[derived from r²SCAN and from AFQMC on cohesion (with the RPA's size correction)] magnesite (MgCO3) [R-3c]: cohesive energy per unit volume (AFQMC) = 0.616 eV/Å³
[derived from r²SCAN and from AFQMC on cohesion (with the RPA's size correction)] SrCu2GeS4 [I-42m]: cohesive energy per unit volume (AFQMC) = 0.199 eV/Å³
[derived from r²SCAN and from AFQMC on cohesion (with the RPA's size correction)] MgBe2O3 [Cmc21]: cohesive energy per unit volume (AFQMC) = 0.711 eV/Å³
[derived from r²SCAN and from AFQMC on cohesion (with the RPA's size correction)] LiSi2N3 [Cmc21, no. 36]: cohesive energy per unit volume (AFQMC) = 0.580 eV/Å³
[derived from r²SCAN and from AFQMC on cohesion (with the RPA's size correction)] CsAlO2 [Fd-3m]: cohesive energy per unit volume (AFQMC) = 0.316 eV/Å³